GaB2N2As (No. 8), +2.4% biaxial strain in the (001) plane by LDA => energy relative to the unstrained structure 13.29 meV per atom, average in-plane stress (σxx + σyy)/2 (tensile > 0) 8.966 GPa
MgGeFe4O8 (No. 216), no spin by LDA+U => calculated band gap Eg 0.00 eV
GaTe, sheet by PBE => E_vac − E_CBM 3.62 eV
HfZrW2Cr2 (No. 44) by PBEsol => volumetric mass density 12.63 g/cm^3, ⟨dNN⟩ 2.706 Å, a 5.106 Å, lattice parameter b 5.270 Å, unit-cell edge length c 7.246 Å, mean distance d_avg of the 6 nearest atoms from the Cr site 2.570 Å
GaSc3O6 (No. 148), at 12 GPa by LDA => calculated min. direct gap 4.379 eV
marcasite-type osmium diphosphide by PBEsol => minimum optical phonon frequency ω_min at the Γ point (imaginary modes negative) 155.3 cm-1
Ta5Nb5Si6 (No. 82), +1.6% biaxial strain in the (001) plane by MACE-MPA-0 (machine-learned potential) => energy relative to the unstrained structure 10.23 meV per atom, average in-plane stress (σxx + σyy)/2 (tensile > 0) 6.234 GPa
FeCo7 (P4/mmm), -1.5% uniaxial strain along [100] by vdW-DF-C09 => density of states N(E) averaged over approximately EF ± 0.2 eV 1.163 states/eV per atom, spin polarisation in the vicinity of the Fermi level -57.54 %, highest spin magnetic moment among all atomic sites 2.551 μ_B
Pb2HfTiO6 (No. 99), -1% biaxial strain in the (001) plane by SCAN => mh* (harmonic average over directions) 0.522 m_0, energy relative to the unstrained structure 1.596 meV per atom, average in-plane stress (σxx + σyy)/2 (tensile > 0) -2.167 GPa
TiWGe (No. 189), +1% biaxial strain in the (11-20) plane, other dimensions held by revPBE => density of states N(E) averaged over approximately EF ± 0.2 eV 0.862 states/eV per atom
Ga4TeSe2S (No. 8) by HSE06@PBE => calculated band gap Eg 1.02 eV
HgZnS2 (No. 156) by PBE+D3(BJ) => effective mass of electrons 0.08 m_0